adsorbed CH<sub>3</sub> on Mo(110) (cyclopentadienyl precoverage 2.3 nm⁻²) (in-plane cell area 1.75 nm²) was studied in RPBE//rev-vdW-DF2 (remark: the same calculation in rev-vdW-DF2 missed its lab check on clean surfaces), where its adsorption energy ΔE<sub>ads</sub> (exothermic negative) equals -1.78 eV.
Within ωB97M-V//r2SCAN+rVV10, OH adsorbed on hydroxylated monoclinic ZrO2(-111), with 4.5 bridging OH per nm² (adsorbed as the whole molecule, 0.75 per square nanometre) (remark: not checked against measurements) is found to have an adsorbate binding energy E<sub>b</sub> (more negative = stronger binding) of -1.35 eV.
B<sub>2</sub>H<sub>6</sub> on the (101) face of low-cristobalite SiO<sub>2</sub> bearing 4.9 single silanol groups per nm² (adsorbed as the whole molecule, 0.61 per square nanometre) was studied in r2SCAN+rVV10 (remark: this method missed its lab check), where its adsorbate binding energy E<sub>b</sub> (more negative = stronger binding) equals -0.29 eV.
SiH<sub>4</sub> adsorbed on germanium (100)-(2×1) terminated with one H per dimer atom (adsorbed as the whole molecule, 0.78 per square nanometre) was studied in r2SCAN+rVV10 (remark: not checked against measurements), where its adsorbate binding energy E<sub>b</sub> (more negative = stronger binding) equals -0.21 eV.
octafluorocyclobutane adsorbed on Si(100)-(2×1), with one Cl on each dimer atom (coverage 0.85 per nm², intact) was studied in HSE06-D3//r2SCAN+rVV10 (remark: not checked against measurements), where its adsorbate binding energy E<sub>b</sub> (more negative = stronger binding) equals -0.19 eV.
pyridine adsorbed on Ir(111), with a quarter layer of O in fcc hollows (2×2) (adsorbed as the whole molecule, 0.98 per square nanometre) was studied in rev-vdW-DF2 (remark: not checked against measurements; at best metastable, as a reacted form is lower in r2SCAN+rVV10), where its adsorbate binding energy E<sub>b</sub> (more negative = stronger binding) equals -1.51 eV.
Within RPBE-D3//r2SCAN+rVV10, CF<sub>4</sub> adsorbed on the amorphous Al<sub>2</sub>O<sub>3</sub> surface carrying 7.2 OH per square nanometre (adsorbed as the whole molecule, 0.90 per square nanometre) (remark: not checked against measurements; one small patch, and a learned potential made the glass; the surface is metastable, as it has a lower form; a bond of the surface opens) is found to have an adsorbate binding energy E<sub>b</sub> (more negative = stronger binding) of -0.20 eV.
Within RPBE-D3//r2SCAN+rVV10, HCl adsorbed on diamond(100)-(2×1), with one H on each dimer atom (coverage 0.99 per nm², intact) (remark: not checked against measurements) is found to have an adsorbate binding energy E<sub>b</sub> (more negative = stronger binding) of -0.18 eV.
TiCl<sub>4</sub> at the H-terminated 4H-SiC(000-1) surface, one H atom per topmost C (adsorbed as the whole molecule, 1.02 per square nanometre) was studied in HSE06-D3//r2SCAN+rVV10 (remark: not checked against measurements; the gap nearly closes, so it's sensitive to the cell and method), where its adsorbate binding energy E<sub>b</sub> (more negative = stronger binding) equals -0.56 eV.
GaEt3 adsorbed on TiN(111), with a full layer of O in the places of the next N (coverage 1.08 per nm², intact) was studied in rev-vdW-DF2 (remark: not checked against measurements; an idealized termination), where its adsorbate binding energy E<sub>b</sub> (more negative = stronger binding) equals -0.70 eV.
Within r2SCAN+rVV10//rev-vdW-DF2, Ru(cymene)(chd) adsorbed on Ru(0001) precovered with 10.1 H per nm² (1.59 nm² cell, chd: 1,3-cyclohexadiene, cymene: p-cymene) (remark: the same calculation in rev-vdW-DF2 missed its lab check on clean surfaces; the search may have missed a lower arrangement of the layer) is found to have an adsorption energy ΔE<sub>ads</sub> (exothermic negative) of -1.88 eV and an adsorption energy relative to that on the clean surface (positive = destabilized) of 0.46 eV.
HCl adsorbed on Si-terminated TiSi(210) (axes b < c < a) was studied in RPBE//rev-vdW-DF2 (remark: the same calculation in rev-vdW-DF2 missed its lab check), where its adsorption energy ΔE<sub>ads</sub> (exothermic negative) equals -0.07 eV.
Within RPBE-D3//r2SCAN+rVV10, Si<sub>2</sub>Cl<sub>6</sub> adsorbed on hydroxylated m-HfO<sub>2</sub>(-111), 2.3 terminal + 2.3 bridging OH nm⁻² (adsorbed as the whole molecule, 0.76 per square nanometre) (remark: not checked against measurements; partly dissociated, with a bond stretched by over 18%; at best metastable, as a reacted form is lower in r2SCAN+rVV10) is found to have an adsorbate binding energy E<sub>b</sub> (more negative = stronger binding) of -1.10 eV.
NH<sub>3</sub>/freestanding 1L-MoS<sub>2</sub> with V_S in the top S plane at a concentration of 1 per 16 sites of that plane (adsorbed as the whole molecule, 0.72 per square nanometre) was studied in RPA+rSE@PBEsol//r2SCAN+rVV10 (remark: not checked against measurements), where its adsorbate binding energy E<sub>b</sub> (more negative = stronger binding) equals -0.25 eV.
SiCl<sub>2</sub>F<sub>2</sub> on Si-terminated tetragonal WSi<sub>2</sub>(112) was studied in optB88-vdW//rev-vdW-DF2 (remark: the same calculation in rev-vdW-DF2 missed its lab check), where its adsorption energy ΔE<sub>ads</sub> (exothermic negative) equals -0.42 eV and its formation energy w.r.t. HF(g) + SiH<sub>4</sub>(g) + HCl(g) + H<sub>2</sub>(g) equals -4.71 eV.
Within rev-vdW-DF2//r2SCAN+rVV10, atomic H adsorbed on GaAs(100)-(2×2), ending in As-S pairs (coverage of 0.78 nm⁻²) (remark: not checked against measurements; a bond of the surface opens) is found to have an adsorbate binding energy E<sub>b</sub> (more negative = stronger binding) of -1.92 eV and an E(adsorbate/surface) − E(surface) − ½E(H<sub>2</sub>) of 0.51 eV.
O<sub>2</sub> adsorbed on monolayer WS<sub>2</sub> (freestanding) (adsorbed as the whole molecule, 0.72 per square nanometre) was studied in HSE06-D3//r2SCAN+rVV10 (remark: not checked against measurements), where its adsorbate binding energy E<sub>b</sub> (more negative = stronger binding) equals -0.12 eV.
SiCl3I adsorbed on Si-terminated tetragonal MoSi2(112) was studied in optB88-vdW//rev-vdW-DF2 (remark: the same calculation in rev-vdW-DF2 missed its lab check), where its adsorption energy ΔE<sub>ads</sub> (exothermic negative) equals -0.63 eV and its formation energy w.r.t. HCl(g) + SiH<sub>4</sub>(g) + HI(g) + H<sub>2</sub>(g) equals -3.72 eV.
Within rev-vdW-DF2//r2SCAN+rVV10, Si(nPr)(OMe)3 adsorbed on β-Si3N4(0001) with 6.0 NH2 and 6.0 NH per nm² (coverage 0.67 per nm², intact) (remark: not checked against measurements) is found to have an adsorbate binding energy E<sub>b</sub> (more negative = stronger binding) of -0.69 eV.
Within rev-vdW-DF2, HCOOH(ads) on clean Co(0001) (adsorbed as the whole molecule, 1.19 per square nanometre) (remark: the same calculation in r2SCAN+rVV10 missed its lab check) is found to have an adsorbate binding energy E<sub>b</sub> (more negative = stronger binding) of -0.64 eV.
ZnEt2 adsorbed on bare Cu2O(111) (adsorbed as the whole molecule, 0.81 per square nanometre) was studied in r2SCAN+rVV10 (remark: not checked against measurements; at best metastable, as a reacted form is lower in r2SCAN+rVV10), where its adsorbate binding energy E<sub>b</sub> (more negative = stronger binding) equals -1.98 eV.
Within RPBE-D3//r2SCAN+rVV10, H<sub>2</sub> on the unhydroxylated clean wz-ZnO(10-10) surface (adsorbed as the whole molecule, 0.75 per square nanometre) is found to have an adsorbate binding energy E<sub>b</sub> (more negative = stronger binding) of -0.19 eV.